rhombohedral Zr3BN (R32) (using the Zr3CN cell parameters) was studied in r2SCAN, where its average nearest-neighbor distance ⟨dNN⟩ equals 2.276 Å and its average nearest-neighbor distance at the 6-coordinate B site equals 2.380 Å.
Within r2SCAN, tetragonal Zn2SnGeP4 (I-4) ([100]–[001] shear strain: +3.6%) is found to have an average nearest-neighbor distance ⟨dNN⟩ of 2.365 Å, a minimum first-shell distance around P of 2.331 Å and a longest P–neighbour distance in the first coordination sphere of 2.521 Å.
Within HSE06, hexagonal SiSn (P-6m2) (under biaxial strain of +1.6% in the (0001) plane, other dimensions fixed) is found to have an average nearest-neighbor distance ⟨dNN⟩ of 2.504 Å, a minimum first-shell distance around Si of 2.380 Å and a longest Si–neighbour distance in the first coordination sphere of 2.629 Å.
Within r2SCAN, trigonal Hg8Se5Te3 (P3m1) (using the Cd8Se5Te3 cell parameters) is found to have an average nearest-neighbor distance ⟨dNN⟩ of 2.701 Å and an average nearest-neighbor distance at the 4-coordinate Hg site of 2.728 Å.
tetragonal Al2CO (P-4m2) (under biaxial strain of +2% in the (001) plane, other dimensions fixed) was studied in r2SCAN, where its average nearest-neighbor distance ⟨dNN⟩ equals 1.951 Å, its minimum first-shell distance around O equals 1.987 Å and its longest O–neighbour distance in the first coordination sphere equals 1.987 Å.
Within r2SCAN, cubic Ag3AsSe4 (P-43m) (under biaxial strain of -2.4% in the (111) plane, other dimensions fixed) is found to have an average nearest-neighbor distance ⟨dNN⟩ of 2.452 Å, a minimum first-shell distance around As of 2.372 Å and a longest As–neighbour distance in the first coordination sphere of 2.375 Å.
Within r2SCAN, tetragonal Nb-Fe compound Nb5Fe (P4/mmm) (under biaxial strain of +1.6% in the (001) plane, other dimensions fixed) is found to have an average nearest-neighbor distance ⟨dNN⟩ of 2.816 Å, a minimum first-shell distance around Fe of 2.773 Å and a longest Fe–neighbour distance in the first coordination sphere of 2.773 Å.
TiMoN2 (P-6) (on the lattice of ZrMoN2) was studied in r2SCAN, where its average nearest-neighbor distance ⟨dNN⟩ equals 2.071 Å and its first-shell ⟨d⟩ at the Ti site equals 2.172 Å.
monoclinic C2HgN2S2 (P2_1/c) (using the C2HgN2Se2 cell parameters) was studied in HSE06+D3, where its average nearest-neighbor distance ⟨dNN⟩ equals 1.480 Å and its first-shell ⟨d⟩ at the S site equals 1.663 Å.
Within r2SCAN, PtS (P42/mmc) (+2.25% shear strain between [001] and [100]) is found to have an average nearest-neighbor distance ⟨dNN⟩ of 2.320 Å, a minimum first-shell distance around Pt of 2.319 Å and a longest Pt–neighbour distance in the first coordination sphere of 2.325 Å.
Within r2SCAN, monoclinic Na3LiSr2O4 (sodium lithium strontium oxide) (Cm) (under biaxial strain of +2% in the (100) plane, other dimensions fixed) is found to have an average nearest-neighbor distance ⟨dNN⟩ of 2.284 Å, a minimum first-shell distance around O of 1.978 Å and a longest O–neighbour distance in the first coordination sphere of 2.668 Å.
tetragonal Ag2ScBO4 (I-4) (using the Ag2AlBO4 cell parameters) was studied in HSE06, where its average nearest-neighbor distance ⟨dNN⟩ equals 1.724 Å and its average nearest-neighbor distance at the 4-coordinate Sc site equals 1.928 Å.
Within r2SCAN, monoclinic Y6C3Se2S (C2/m) (under biaxial strain of +1.5% in the (001) plane, other dimensions fixed) is found to have an average nearest-neighbor distance ⟨dNN⟩ of 2.645 Å, a minimum first-shell distance around Se of 2.925 Å and a longest Se–neighbour distance in the first coordination sphere of 2.931 Å.
CoRuAu2 (I-4m2) (on the lattice of RuRhAu2) was studied in r2SCAN, where its average nearest-neighbor distance ⟨dNN⟩ equals 2.794 Å and its average nearest-neighbor distance at the 12-coordinate Co site equals 2.794 Å.
Within r2SCAN+D3(BJ), monoclinic VCl2 (vanadium chloride) (C2/m) ([010]–[001] shear strain: +4.5%) is found to have an average nearest-neighbor distance ⟨dNN⟩ of 2.472 Å, a minimum first-shell distance around Cl of 2.472 Å and a longest Cl–neighbour distance in the first coordination sphere of 2.481 Å.
NiNbTe (P3m1) (on the lattice of NiSbTe) was studied in rVV10, where its average nearest-neighbor distance ⟨dNN⟩ equals 2.515 Å and its average nearest-neighbor distance at the 3-coordinate Nb site equals 2.452 Å.
orthorhombic KLiO (potassium lithium oxide) (Cmce) ([100]–[010] shear strain: +0.75%) was studied in r2SCAN, where its average nearest-neighbor distance ⟨dNN⟩ equals 2.173 Å, its minimum first-shell distance around K equals 2.801 Å and its longest K–neighbour distance in the first coordination sphere equals 3.436 Å.
trigonal ScGa5N6 (scandium gallium nitride) (P3m1) (using the ScAl5N6 cell parameters) was studied in r2SCAN, where its average nearest-neighbor distance ⟨dNN⟩ equals 1.914 Å and its average nearest-neighbor distance at the 4-coordinate Ga site equals 1.915 Å.
trigonal TaNbSi2C4 (P3m1) (under biaxial strain of -4.5% in the (10-10) plane, other dimensions fixed) was studied in r2SCAN, where its average nearest-neighbor distance ⟨dNN⟩ equals 1.888 Å, its minimum first-shell distance around Si equals 1.843 Å and its longest Si–neighbour distance in the first coordination sphere equals 1.900 Å.
Ag2Cu3 (C2/m) (on the lattice of Pd2Cu3) was studied in r2SCAN, where its average nearest-neighbor distance ⟨dNN⟩ equals 2.564 Å and its average nearest-neighbor distance at the 12-coordinate Ag site equals 2.646 Å.
tetragonal Ta-Au-Ni compound TaAuNi2 (I4/mmm) (using the TaRhNi2 cell parameters) was studied in r2SCAN, where its average nearest-neighbor distance ⟨dNN⟩ equals 2.615 Å and its average nearest-neighbor distance at the 12-coordinate Au site equals 2.632 Å.
trigonal HgCd2S2Te (P3m1) (using the HgZn2S2Te cell parameters) was studied in r2SCAN, where its average nearest-neighbor distance ⟨dNN⟩ equals 2.475 Å and its average nearest-neighbor distance at the 4-coordinate Cd site equals 2.500 Å.
o-HfO2 (Pca2_1) (uniaxial ε_[100] = +1%, ε⊥ = 0) was studied in r2SCAN, where its average nearest-neighbor distance ⟨dNN⟩ equals 2.061 Å, its minimum first-shell distance around O equals 2.033 Å and its longest O–neighbour distance in the first coordination sphere equals 2.277 Å.
rhombohedral CdRuF6 (cadmium ruthenium fluoride) (R-3) was studied in r2SCAN (remark: doubtful: two programs disagree under PBEsol), where its average nearest-neighbor distance ⟨dNN⟩ equals 1.962 Å, its cell parameter a equals 5.139 Å, its c-axis lattice parameter equals 14.60 Å and its average nearest-neighbor distance at the 6-coordinate Ru site equals 1.924 Å.
Within HSE06, MnO (Cmc21) (-3% biaxial strain in the (001) plane, other dimensions held) is found to have an average nearest-neighbor distance ⟨dNN⟩ of 2.006 Å, a minimum first-shell distance around Mn of 2.006 Å and a longest Mn–neighbour distance in the first coordination sphere of 2.009 Å.
Within r2SCAN, beta-BiAsO4 (under biaxial strain of -1.5% in the (110) plane, other dimensions fixed) is found to have an average nearest-neighbor distance ⟨dNN⟩ of 1.809 Å, a minimum first-shell distance around As of 1.694 Å and a longest As–neighbour distance in the first coordination sphere of 1.694 Å.
Ta2WSiC4 (P3m1) (+1.6% biaxial strain in the (0001) plane, other dimensions held) was studied in r2SCAN, where its average nearest-neighbor distance ⟨dNN⟩ equals 1.996 Å, its minimum first-shell distance around C equals 1.928 Å and its longest C–neighbour distance in the first coordination sphere equals 2.178 Å.
tetragonal CuIn2SbSe2 (I-4m2) (using the CuIn2AsSe2 cell parameters) was studied in r2SCAN, where its average nearest-neighbor distance ⟨dNN⟩ equals 2.516 Å and its average nearest-neighbor distance at the 4-coordinate Sb site equals 2.716 Å.
Sn4SiGe5 (Imm2) (-3% biaxial strain in the (010) plane, other dimensions held) was studied in r2SCAN, where its average nearest-neighbor distance ⟨dNN⟩ equals 2.509 Å, its minimum first-shell distance around Si equals 2.417 Å and its longest Si–neighbour distance in the first coordination sphere equals 2.442 Å.
Within r2SCAN, orthorhombic ZnGeN2 (under biaxial strain of +2.25% in the (001) plane, other dimensions fixed) is found to have an average nearest-neighbor distance ⟨dNN⟩ of 1.926 Å, a minimum first-shell distance around Ge of 1.874 Å and a longest Ge–neighbour distance in the first coordination sphere of 1.892 Å.
cubic Ti-Pt-Cu compound TiPtCu4 (F-43m) ([110]–[001] shear strain: +4.5%) was studied in r2SCAN, where its average nearest-neighbor distance ⟨dNN⟩ equals 2.478 Å, its minimum first-shell distance around Pt equals 2.746 Å and its longest Pt–neighbour distance in the first coordination sphere equals 3.013 Å.
Within r2SCAN, tetragonal Sc-Zn-Al compound Sc2ZnAl (P4/mmm) (under biaxial strain of +3% in the (110) plane, other dimensions fixed) is found to have an average nearest-neighbor distance ⟨dNN⟩ of 2.918 Å, a minimum first-shell distance around Zn of 2.900 Å and a longest Zn–neighbour distance in the first coordination sphere of 2.958 Å.